Computed values

MnNiAsBr (space group P3m1) (at 12 GPa) was studied in DFT (PBEsol), where its density of states within about 0.2 eV of the Fermi energy equals 0.544 states/eV per atom, its average v_F equals 2.673 10⁵ m/s, its spin polarization around the Fermi energy equals 8.22 % and its maximum site-projected spin moment equals 2.857 Bohr magnetons. YbSi (space group Cmcm) (+0.8% uniaxial strain along [100]) was studied in DFT (PBEsol), where its density of states within about 0.2 eV of the Fermi energy equals 0.404 states/eV per atom, its average v_F equals 3.701 10⁵ m/s, its energy relative to the unstrained structure equals 0.375 meV per atom and its uniaxial tensile stress (negative in compression) equals 0.690 GPa. Within PBE+D3(BJ), GaTaSe4 (space group P2/m) (+3% uniaxial strain along [001], other dimensions held) is found to have a density of states within about 0.2 eV of the Fermi energy of 0.303 states/eV per atom, an energy relative to the unstrained structure of 5.547 meV per atom and a uniaxial tensile stress (negative in compression) of 2.679 GPa. TaNb3V2C3 (space group Cm) (+4.5% shear strain between [001] and [010]) was studied in DFT (PBEsol), where its density of states within about 0.2 eV of the Fermi energy equals 0.413 states/eV per atom, its energy relative to the unstrained structure equals 7.718 meV per atom and its shear stress equals 4.277 GPa. Within DFT (PBEsol), ScGaSb2 (space group C222_1) (remark: doubtful) is found to have a density of states within about 0.2 eV of the Fermi energy of 0.250 states/eV per atom. BaFe2P2 (space group I4/mmm) was studied in PW91, where its density of states within about 0.2 eV of the Fermi energy equals 0.503 states/eV per atom. LaZn (space group Pm-3m) (on the lattice of YZn) was studied in DFT (PBEsol), where its density of states within about 0.2 eV of the Fermi energy equals 0.886 states/eV per atom and its average v_F equals 5.221 10⁵ m/s. Within DFT (PBEsol), GaAsS2Se2 (space group Pm) is found to have a density of states within about 0.2 eV of the Fermi energy of 0.503 states/eV per atom. MoCoSi (space group F-43m) (-3% biaxial strain in the (001) plane) was studied in revPBE, where its density of states within about 0.2 eV of the Fermi energy equals 1.226 states/eV per atom, its average v_F equals 1.956 10⁵ m/s, its spin polarization around the Fermi energy equals 43.22 % and its maximum site-projected spin moment equals 0.307 Bohr magnetons. Within optB86b-vdW, PbBi2RuO6 (space group Pmm2) (at 8 GPa) is found to have a density of states within about 0.2 eV of the Fermi energy of 0.319 states/eV per atom. Within PBE+D3(BJ), WPI (space group P-6m2) (at 8 GPa) is found to have a density of states within about 0.2 eV of the Fermi energy of 0.449 states/eV per atom. Within DFT (PBE), Nb4SiCN2 (space group C2/m) (+3% biaxial strain in the (001) plane) is found to have a density of states within about 0.2 eV of the Fermi energy of 0.434 states/eV per atom, an energy relative to the unstrained structure of 25.88 meV per atom and an average in-plane stress (σ_xx + σ_yy)/2 (tensile > 0) of 9.537 GPa. Within rSCAN, HfZr4CN4 (space group R3m) is found to have a density of states within about 0.2 eV of the Fermi energy of 0.305 states/eV per atom. Within DFT (r2SCAN), niobium diphosphide (space group I4/mmm) is found to have a density of states within about 0.2 eV of the Fermi energy of 0.385 states/eV per atom, an average v_F of 8.656 10⁵ m/s, a VRH shear modulus G of 106.5 GPa, an E_VRH of 264.1 GPa, a single-crystal elastic constant C11 of 320.3 GPa and a single-crystal elastic constant C12 of 87.45 GPa. Sb (space group Fm-3m) was studied in SCAN, where its density of states within about 0.2 eV of the Fermi energy equals 0.673 states/eV per atom and its average v_F equals 14.33 10⁵ m/s. Within DFT (r2SCAN), WPtS4 (space group P2/m) (at 1.5 GPa) is found to have a density of states within about 0.2 eV of the Fermi energy of 0.427 states/eV per atom. ZrAl3-type Pd3Tl (space group I4/mmm) (+1% biaxial strain in the (110) plane) was studied in DFT (LDA) (remark: doubtful), where its density of states within about 0.2 eV of the Fermi energy equals 0.336 states/eV per atom. Within DFT (PBEsol), Ta2WRu (space group P4/mmm) is found to have a density of states within about 0.2 eV of the Fermi energy of 0.438 states/eV per atom. ordered PtTiGe0.5Si1.5 (space group Pm) (on the lattice of Pt2Ni2GeSi3) was studied in DFT (PBEsol), where its density of states within about 0.2 eV of the Fermi energy equals 0.526 states/eV per atom. Within DFT (PBE), CsCl-type nickel monoaluminide (-0.8% biaxial strain in the (110) plane) is found to have a density of states within about 0.2 eV of the Fermi energy of 0.411 states/eV per atom, an average v_F of 7.356 10⁵ m/s, an energy relative to the unstrained structure of 1.410 meV per atom and an average in-plane stress (σ_xx + σ_yy)/2 (tensile > 0) of -2.608 GPa. Within rev-vdW-DF2, ZrSi4CGe4 (space group R3m) is found to have a density of states within about 0.2 eV of the Fermi energy of 0.468 states/eV per atom. rock-salt yttrium monobismuthide (space group Fm-3m) was studied in AM05, where its density of states within about 0.2 eV of the Fermi energy equals 0.154 states/eV per atom and its average v_F equals 7.489 10⁵ m/s. IrAl (space group Pm-3m) (on the lattice of CoAl) was studied in DFT (PBEsol), where its density of states within about 0.2 eV of the Fermi energy equals 0.148 states/eV per atom, its VRH shear modulus G equals 207.2 GPa, its E_VRH equals 548.2 GPa, its single-crystal elastic constant C11 equals 717.0 GPa, its single-crystal elastic constant C12 equals 413.8 GPa and its single-crystal elastic constant C44 equals 255.5 GPa. Within DFT (PBEsol), ε-TiH2 (space group I4/mmm) is found to have a density of states within about 0.2 eV of the Fermi energy of 0.381 states/eV per atom. Within WC, TiTaIr4 (space group F-43m) is found to have a density of states within about 0.2 eV of the Fermi energy of 1.328 states/eV per atom. NbMoC2 (space group Pmm2) (+0.5% biaxial strain in the (001) plane) was studied in SCAN, where its density of states within about 0.2 eV of the Fermi energy equals 0.622 states/eV per atom, its average v_F equals 3.706 10⁵ m/s, its energy relative to the unstrained structure equals 1.265 meV per atom and its average in-plane stress (σ_xx + σ_yy)/2 (tensile > 0) equals 3.336 GPa. Within PBE+D3(BJ), ZrSeTe (space group P-6m2) (-1% uniaxial strain along [11-20]) (remark: doubtful) is found to have a density of states within about 0.2 eV of the Fermi energy of 0.425 states/eV per atom. Within PBE+D3, Cu2SnF6 (space group P-31m) (remark: doubtful) is found to have a density of states within about 0.2 eV of the Fermi energy of 0.390 states/eV per atom and a spin polarization around the Fermi energy of -76.39 %. Within DFT (PBEsol), Ag5CuSn2 (space group Pmm2) is found to have a density of states within about 0.2 eV of the Fermi energy of 0.289 states/eV per atom. A nanosheet of TiSnS3Se (+3% biaxial strain in its plane) was studied in DFT (LDA), where its density of states within about 0.2 eV of the Fermi energy equals 0.198 states/eV per atom, its energy relative to the unstrained structure equals 15.09 meV per atom and its average in-plane stress (tensile positive) equals 2.174 N/m. TlBi (space group Pm-3m) (at 0.5 GPa) was studied in RPBE, where its density of states within about 0.2 eV of the Fermi energy equals 0.540 states/eV per atom and its average v_F equals 11.77 10⁵ m/s. Ti4Cu5Ni (space group P4/mmm) was studied in DFT (PBEsol), where its density of states within about 0.2 eV of the Fermi energy equals 0.994 states/eV per atom and its spin polarization around the Fermi energy equals 7.60 %.